the gas-phase dissociative electron attachment e⁻ + Si(OH)(OtBu) → Si(OtBu)⁻ + OH by CCSD(T)//ωB97X-D3(BJ) (remark: not checked against measurements) => Eth (thermochemical, 0 K) 4.91 eV
Ir(CH2CHCH2)(CO)3 + SiH4 → Ir(SiH3)(CO)3 + CH3CHCH2 (silylation, gas phase) by transition-state theory with Eckart tunneling on r2SCAN-D4//ωB97X-D3(BJ) (remark: not checked against measurements; part of the path wasn't followed, so the barrier may be higher; one step's saddle wasn't found in DFT) => log10 of the high-pressure-limit rate constant (cm³ molecule⁻¹ s⁻¹) at 100 °C -21.1, log10 of the high-pressure-limit rate constant (cm³ molecule⁻¹ s⁻¹) at 200 °C -19.4, log10 of the high-pressure-limit rate constant (cm³ molecule⁻¹ s⁻¹) at 300 °C -18.2, log10 of the high-pressure-limit rate constant (cm³ molecule⁻¹ s⁻¹) at 400 °C -17.4
one Ru adatom on freestanding intact graphene with the in-plane lattice expanded by 6% biaxially by rev-vdW-DF2 on r2SCAN+rVV10 geometries (remark: the same calculation in r2SCAN+rVV10 missed its lab check) => E_bind at the most favourable binding site, free-atom reference, positive when bound 2.55 eV, ETS − E_free atom for penetration through the sheet 1.02 eV
gas-phase reaction ReMe(CO)5 → ReMe(CO)4 + CO by r2SCAN-D4//PBE0-D3(BJ) (remark: not checked against measurements) => reaction enthalpy for bond cleavage at 298 K 165.5 kJ mol⁻¹
clean Cu(111), reaction [C12H28NSi]* + Hf(NMe2)4 → NMe2* + [C12H28NSi]Hf(NMe2)3* (Hf(NMe2)4 = tetrakis(dimethylamido)hafnium) at a full inhibitor layer of (dimethylamino)dimethyl(octyl)silane (bound by SiMe2(nOct)(NMe2) → SiC12H28N* + ½ H2; 1.3 per nm²), 1.48 nm² supercell, gas pressure 10 Pa by transition-state theory on rev-vdW-DF2//r2SCAN+rVV10 (remark: not checked against measurements; an unconfirmed saddle; with estimated vibrations) => base-10 logarithm of the unimolecular rate constant from the adsorbed state in s⁻¹ at 250 °C -9.1
monoclinic ZrO2, Va_Zr center, charge -3, spin 1/2, about C1 symmetry, nucleus: Zr with 7 O at 2.06 to 2.28 Å, 4.08 Å from the atom with the most spin by DD-PBE0 on HSE06 geometries (remark: this charge is never the stable one) => e²qQ/h (⁹¹Zr) -22.4 MHz, spin density integrated over the atom's Voronoi cell 0.007 electrons
reaction HMe-amd* → Me-amd* + H* on Al/Ir-terminated IrAl(110), HMe-amd: N,N'-dimethylacetamidine, Me-amd: N,N'-dimethylacetamidinate by optB88-vdW//rev-vdW-DF2 (remark: the same calculation in rev-vdW-DF2 missed its lab check) => activation energy from the adsorbed reactant 0.48 eV, ETS relative to the gas-phase reactant -1.20 eV
Ni2 Si1 [#62] by PBEsol on rescaled r2SCAN geometries => Fermi-level density of states D(EF) of the bulk crystal 0.523 states/(eV atom)
Ti segregant at the Al-terminated Rh(111)/α-Al2O3(0001) coincidence interface, 1 solute per 0.75 nm², 3:1 surface unit cell match, twist angle 30°, Al2O3 strain -2.2% and -2.2% by DFT (PBEsol) (remark: not checked against measurements; an idealized interface, with no sites tried inside the Al2O3; the cell's two interfaces act on each other across the thin layer) => minimum segregation energy over all sites, relative to a substitutional site in bulk Rh (negative if bound) -0.39 eV
Al(CH3CH(CH2)CH3)F* → AlF* + CH3CH(CH2)CH3* on the Al/Rh-terminated RhAl(110) surface by rev-vdW-DF2 (remark: this method puts whole depositions too far uphill) => reaction energy E_rxn, non-interacting separate adsorbates 0.12 eV
orthorhombic NiSi [#62], vanadium on the nickel site by r2SCAN meta-GGA (remark: not checked against measurements) => relaxation volume ΔV_rel 6.1 Å³, m_loc (solute) 0.7 Bohr magnetons, change in total magnetic moment due to the defect 1.1 Bohr magnetons, formation energy sensitivity to equibiaxial tensile strain in the (001) plane, ∂E_form/∂ε -14 meV/%, strain derivative of the defect formation energy under uniaxial tension along [100] -43 meV/%
beta-Ga2O3, As_O center, Wyckoff letter i, multiplicity 4, first shell of 3 Ga, mean neighbour distance 1.87 Å, atoms exchanged with the pure elements by r2SCAN with HSE06 band edges (remark: not checked against measurements) => defect formation energy at mid-gap 5.94 eV, most stable charge state with the Fermi level at midgap 1 e
MoO2Cl2 adsorbed on a free monolayer of MoS2, coverage 0.72 per nm², intact by RPBE-D3//r2SCAN+rVV10 (remark: not checked against measurements) => adsorption energy, defined as E(adsorbate/surface) − E(surface) − E(free adsorbate) -0.50 eV
an isolated pair of neutral Sb and Bi atoms, lowest electronic state found by scalar-relativistic r2SCAN => HOMO level at 0.4 Å separation -5.27 eV, HOMO level at 0.45 Å separation -4.54 eV, HOMO level at 0.5 Å separation -4.17 eV, HOMO level at 0.6 Å separation -3.80 eV, HOMO level at 0.7 Å separation -1.70 eV, HOMO level at 0.8 Å separation -2.45 eV
Pt(111) with 3.7 Br/nm² on the terrace, etch step *PtBr + *Br → PtBr2(g) (the Pt is an adatom, and takes Br from the terrace), A = 1.07 nm² per surface cell by r2SCAN+rVV10 (remark: not checked against measurements; its electronic state is in doubt; other bonds change too; the open-shell product is less sure) => reaction energy with the separated products as the final state 3.29 eV, product desorption energy 3.75 eV, energy to desorb the gaseous product from its lowest-energy adsorbed form found 3.84 eV
MoOCl4 adsorbed on the clean Ir(111) surface, associative (non-dissociative) adsorption at 0.98 nm⁻² by r2SCAN+rVV10 (remark: this method missed its lab check; partly dissociated, with a bond stretched by over 18%; at best metastable, as a reacted form is lower in r2SCAN+rVV10) => adsorption energy, defined as E(adsorbate/surface) − E(surface) − E(free adsorbate) -3.45 eV
NO* on Co/Si-terminated CoSi(100), lateral cell area: 1.17 nm² by optB88-vdW//rev-vdW-DF2 (remark: not checked against measurements; lies above a mixture of thinner and denser layers in rev-vdW-DF2) => mean adsorption energy per adsorbate at 11.1 per nm² (negative values mean binding) -1.62 eV, mean adsorption energy per adsorbate at 11.9 per nm² (negative values mean binding) -1.52 eV
free-standing (110) slab of monoclinic (P21/c) HfO2 with 8 cation layers, nothing adsorbed on either face by r2SCAN+rVV10 (remark: not checked against measurements) => E_surf (mean of both faces) 1.9 J m⁻², excess energy over the monoclinic bulk crystal (space group P21/c) 561.5 meV per cation, vacuum-level difference ΔE_vac between the two sides (absolute value) 0.00 eV
Mg1 O1, Au_Mg center, charge state -1, free-carrier scattering neglected, defect concentration 1 × 10²⁰ cm⁻³ by HSE06 (partly with r2SCAN force constants) + T-matrix and Boltzmann transport (remark: the same calculation in r2SCAN missed its lab check on dopants that give free carriers; the defect's scattering is probably a little low) => average phonon-defect scattering rate at 2 THz 410 ns⁻¹, average phonon-defect scattering rate at 3 THz 16 ns⁻¹, average phonon-defect scattering rate at 4 THz 21 ns⁻¹, average phonon-defect scattering rate at 6 THz 50 ns⁻¹, average phonon-defect scattering rate at 8 THz 120 ns⁻¹, average phonon-defect scattering rate at 12 THz 190 ns⁻¹
a free-standing (001) film of 6 cation layers cut from monoclinic (P21/c) Hf0.5Zr0.5O2, Hf and Zr in alternate planes, 2×1 cell, bare by r2SCAN+rVV10 (remark: not checked against measurements) => E_surf (mean of both faces) 1.9 J m⁻², excess energy over the monoclinic bulk crystal (space group P21/c) 532.3 meV per cation, polymorph energy of the bulk from which the slab was cut, measured from the monoclinic (P21/c) bulk 0.4 meV per cation, vacuum-level difference ΔE_vac between the two sides (absolute value) 0.48 eV
bare AlN(10-10), Cl atom (bonded to Al) of intact adsorbed AlCl3, coverage 1.08 per nm² by r2SCAN ΔSCF on r2SCAN+rVV10 geometries (remark: not checked against measurements; at best metastable, as a reacted form is lower) => ΔEB(Cl 2p3/2) relative to Al-bonded Cl in AlCl3 gas -1.77 eV, initial-state contribution to the chlorine 2p3/2 chemical shift from chlorine bonded to aluminum in AlCl3 vapour -0.09 eV, final-state effect on the Cl 2p3/2 core-electron binding energy shift from Cl bonded to Al in gaseous AlCl3 -1.68 eV
the reaction Ru(EtCp)* + O* → Ru(cyclo[C(CH2CH2)CHCHCHCH])* + OH* on Ru(10-11) by r2SCAN+rVV10//rev-vdW-DF2 (remark: the same calculation in rev-vdW-DF2 missed its lab check) => activation energy relative to the separately adsorbed reactants 1.53 eV
Rh [#225], freestanding 0.95-nm-thick (100)-oriented thin film, number of atomic layers N = 5 by r2SCAN meta-GGA (remark: this method missed its lab check on elements' work functions) => Φ 5.12 eV
Mn_Se defect in a free-standing 2H-WSe2 monolayer by r2SCAN+rVV10 (remark: not checked against measurements) => formation energy when neutral (from α-Mn and solid Se) 2.93 eV
Al2O3(0001) (α phase, clean surface), intact adsorbed Cl2, adsorbed at an areal density of 0.73/nm² by r2SCAN on r2SCAN+rVV10 geometries (remark: at best metastable, as a reacted form is lower) => change in the vacuum energy level from the adsorbate-free to the adsorbate-covered surface 0.02 eV
Al2Y [Fd-3m], Al on Y's site by RPBE + dilute-defect thermodynamics (remark: not checked against measurements) => low-T effective defect formation energy, E_f^eff, for the on-stoichiometry crystal 1.64 eV
HfO2 (polar orthorhombic Pca2₁) doped with Sr on 3.12% of the cation sublattice and charge-balanced by vacancies on 1.56% of O sites, film orientation (001), -2% biaxial strain, single quasi-random Hf31SrO63 supercell, lowest unconstrained path located for switching 32 formula units by r2SCAN meta-GGA (remark: not checked against measurements; the path passes a structure below both polar states) => ΔEsw (switching barrier) 30.3 meV per formula unit
amorphous SiO2 with 4.1 OH groups/nm², C atom (in C7H9O2Si; bonded to H and 2 C; one of 5 alike) of the adsorbed product of the step O-SiPh(OMe)2* + H2O → O-SiPh(OH)(OMe)* + MeOH (earlier: SiPh(OMe)3 binds at O-H and loses OMe as MeOH), adsorbed at an areal density of 0.69/nm² by PBEsol ΔSCF on r2SCAN+rVV10 geometries (remark: not checked against measurements; one small patch, and a learned potential made the glass; the surface is metastable, as it has a lower form; the product may have lower forms) => core-level C 1s binding-energy shift (relative to C bonded to H and 2 C in gaseous SiPh(OMe)3, 1.39 and 1.40 Å from its heavy neighbours) -0.34 eV
gas-phase DEA reaction SCl3 + e⁻ → SCl2⁻ + Cl by r2SCAN-D4//ωB97X-D3(BJ) (remark: not checked against measurements) => Eth (thermochemical, 0 K) -1.10 eV
[In(H2O)6]³⁺(aq) + C5H10NO2S⁻(aq) ⇌ [In(C5H10NO2S)(H2O)4]²⁺(aq) + 2 H2O, ligand, in any protonation state: L-methioninate by ωB97M-V/C-PCM//B3LYP-D4 with no outer waters (remark: the same calculation in ωB97M-V/SMD missed its lab check) => log10 K_assoc at T = 25 °C 29.4
gaseous Co(EtCp), name: (ethylcyclopentadienyl)cobalt by ωB97M-V//ωB97X-D3(BJ) (remark: not checked against measurements) => vertical electron affinity EA_v 0.56 eV, electron affinity E(optimized neutral) − E(optimized anion) 0.66 eV, vertical detachment energy of the anion 0.67 eV
gas-phase ion-pair formation e⁻ + SnCl4(thf) → SnCl4⁻ + THF⁺ + e⁻, thf: tetrahydrofuran by B2GP-PLYP-D3(BJ)//ωB97X-D3(BJ) (remark: not checked against measurements) => Eth (thermochemical, 0 K) 7.48 eV